DFT results

Q: What does r²SCAN with semicore states give for an O atom (bonded to 1 In and 2 Zn at 1.89 to 2.11 Å) in amorphous InGaZnO$_4$ (quenched sample no. 4, free of defects) (remark: such values missed their lab check; a learned potential made the glass)?
A: The quadrupole coupling C_Q of ¹⁷O is 4.81 MHz.

Task: estimate the r²SCAN ΔSCF on r²SCAN+rVV10 geometries result for an O atom (bonded to C, and to Si of the surface) of intact adsorbed EtCOOH on amorphous SiO$_2$ after drying, with 1.4 free OH/nm² and exposed, strained Si centers (adsorbate coverage of 0.69 per nm²) (remark: its lab check passed, but had no case like this; one small patch, and a learned potential made the glass; the surface is metastable, as it has a lower form; at best metastable, as a reacted form is lower).
Answer: core-level O 1s binding energy (from the vacuum level of the adsorbate-free surface, calibrated to one measured line) 539.73 eV, core-level O 1s binding-energy shift (relative to the substrate's own line) 1.56 eV, initial-state part of the O 1s shift (relative to the substrate's own line) 1.53 eV and final-state (screening) part of the O 1s shift (relative to the substrate's own line) 0.03 eV

Task: estimate the RPBE//rev-vdW-DF2 result for conversion of the ring species cyclo[C(CHCH$_3$)CHCHCHCHCH]* to cyclo[C(CHCH$_2$)CHCHCHCHCH]* with release of H* onto Ru(0001).
Answer: activation barrier from the adsorbed reactant 0.84 eV

Task: estimate the HSE06 result for a Pb substitutional on Hf in monoclinic HfO$_2$ (lowest formation energy configuration for each q) (remark: not checked against measurements).
Answer: lowest principal value of the elastic dipole (positive if it expands the crystal) (charge -2, Fermi level at the valence band top) 16.3 eV, middle principal value of the elastic dipole (positive if it expands the crystal) (charge -2, Fermi level at the valence band top) 21.5 eV and highest principal value of the elastic dipole (positive if it expands the crystal) (charge -2, Fermi level at the valence band top) 29.7 eV

Q: What does HSE06 ΔSCF on r²SCAN geometries give for F in an interstitial position next to F in an interstitial position in diamond cubic Si (space group Fd$\bar{3}$m) (charge 0, atom: Si with 4 Si at 2.28 to 2.37 Å and 1 F at 2.55 Å, 2.5 Å from the defect) (remark: such values missed their lab check; one k-point can split like atoms by about 0.3 eV; the frozen core may make Si's shifts 10 to 20% too large)?
A: The core-level Si 2p binding-energy shift (relative to the perfect crystal) is -0.31 eV.

Task: estimate the HSE06 result for a Co substitutional on Al in wurtzite AlN (space group P6$_3$mc) (charge state 0, 4 unpaired spins).
Answer: distance from Co to N (the nearest N) 1.92 Å, stretching force constant between Co and N (the nearest N) 7.7 eV/Å², distance from Co to N (the 2nd to 3rd nearest N) 1.94 Å, stretching force constant between Co and N (the 2nd to 3rd nearest N) 7.0 eV/Å², distance from Co to N (the 4th nearest N) 1.96 Å and stretching force constant between Co and N (the 4th nearest N) 5.9 eV/Å²

Task: estimate the r²SCAN with HSE06 band edges result for Si in an interstitial position in wurtzite GaN (space group P6$_3$mc) (at the chemical-potential limit giving the lowest formation energy, Δμ(Si) = -1.24 eV (elemental reference)) (remark: a lower state may be missing; an unsure finite-size correction; not checked against measurements).
Answer: formation energy with Fermi level at valence band top (charge +4) 0.54 eV